Calculated properties

| Compound | Case | Method | Remark | Result |
|---|---|---|---|---|
| SiO2 (amorphous, surface OH: 4.1 nm⁻²) | band of the O-H stretch of hydrogen-bonded OH bonded to Si (the higher in wavenumber of 2 such; one mode per cell) at the reacting site before the step O-SiHCl2* + H2O → O-SiHCl(OH)* + HCl (earlier: SiHCl3 binds at O-H and loses Cl as HCl), lateral cell size 1.5 nm² | rev-vdW-DF2 | not checked against measurements; one small patch, and a learned potential made the glass | infrared intensity (per cell, field normal to the surface) 17 km/mol |
| β-Si3N4(0001) (NH2: 6.0 nm⁻², NH: 6.0 nm⁻²) | band of the antisymmetric N-H stretch of weakly hydrogen-bonded NH2 bonded to Si (one mode per cell) at the reacting site after the step N-H* + SiMe2(NMe2)2 → N-SiMe(NMe2)2* + CH4, lateral cell size 1.5 nm² | DFT-PBEsol | not checked against measurements; the product may have lower forms | infrared intensity (per cell, field normal to the surface) 29 km/mol |
| clean Ru(0001) surface | band of the up-and-down vibration of H bonded to three Ru (one mode per cell) at the reacting site before the step Br* + H* → HBr (earlier: HBr dissociates at a bond to H), lateral cell size 1.0 nm² | DFT-PBEsol | not checked against measurements | infrared intensity (per cell, field normal to the surface) 0.2 km/mol |
| otherwise H-terminated Ge(110) | band of the rock of SiH3 bonded to Si (2 modes per cell) at the reacting site after the step Si2H6(g) → Si2H5* + H* (at two bonded surface atoms (bare Ge and bare Ge)), lateral cell size 1.4 nm² | r2SCAN+rVV10 | not checked against measurements; this method's intensities are noisy on Si and Ge, and weak ones by twofold or more; the product may have lower forms | infrared intensity (per cell, field normal to the surface) 9.0 km/mol |
| otherwise H-terminated Si(001)-2×1 | band of the Sb-H stretch of SbH2 bonded to Ge (2 modes per cell) at the reacting site after the step SbH3(g) → SbH2* + H* (at the two atoms of one dimer (bare Ge and bare Ge)), lateral cell size 2.4 nm² | DFT-PBEsol | not checked against measurements; the product may have lower forms | infrared intensity (per cell, field normal to the surface) 4.9 km/mol |
| otherwise H-terminated Si0.25Ge0.75(001)-(2×1) | band of the antisymmetric Ge-H stretch of GeH3 bonded to Si (4 modes per cell) at the reacting site after the step Ge2H6(g) → GeH3* + GeH3* (at the two atoms of one dimer (bare Si and bare Si)), lateral cell size 2.5 nm² | DFT-PBEsol | not checked against measurements; the product may have lower forms; rough, from few k-points | infrared intensity (per cell, summed over both in-plane directions) 550 km/mol |
| hydroxylated m-HfO2(-111) (per nm²: 2.3 terminal OH, 2.3 μ-OH, 2.3 H2O) | band of the Hf-O stretch of OH bonded to Hf (3 modes per cell), lateral cell size 1.3 nm² | r2SCAN+rVV10 | not checked against measurements; less sure, as it couples to atoms that were held | infrared intensity (per cell, field normal to the surface) 49 km/mol |
| AlN(10-10) passivated with one NH2 group on every outermost Al and one H atom on every outermost N | band of the symmetric N-H stretch of weakly hydrogen-bonded NH2 bonded to Al (6 modes per cell), lateral cell size 0.9 nm² | r2SCAN+rVV10 | not checked against measurements | infrared intensity (per cell, field normal to the surface) 1.7 km/mol |
| hydroxylated m-ZrO2(-111) surface at a bridging OH coverage of 4.5 nm⁻² | band of the rock of CH3 bonded to Si (mixed with the antisymmetric Si-C stretch of CH3 bonded to Si; the 3rd highest in wavenumber of 3 such; 2 modes per cell) at the reacting site after the step O-H* + SiMe3(NMe2) → O-SiMe3* + HNMe2, lateral cell size 1.3 nm² | r2SCAN+rVV10 | not checked against measurements; the product may have lower forms | infrared intensity (per cell, field normal to the surface) 0.1 km/mol |
| bare W(110) | band of the in-plane vibration of H bonded to three W (mixed with the up-and-down vibration of H bonded to three W; the higher in wavenumber of 2 such; 2 modes per cell) at the reacting site after the step H2 → H* + H* (H2 dissociates at a bond to H), 1.1 nm² cell | r2SCAN+rVV10 | not checked against measurements; the product may have lower forms | infrared intensity (per cell, field normal to the surface) 0.0 km/mol |
| hydroxylated α-Al2O3(0001) with a bridging OH density of 15.3 nm⁻² | band of the bend of OH bonded to two Al and Hf (the 3rd highest in wavenumber of 3 such; 2 modes per cell) at the reacting site after the step O-H* + Hf(OMe)4 → O-Hf(OMe)3* + MeOH, lateral cell size 1.4 nm² | DFT-PBEsol | not checked against measurements; the product may have lower forms; less sure, as it couples to atoms that were held; rough, from few k-points | infrared intensity (per cell, summed over both in-plane directions) 830 km/mol |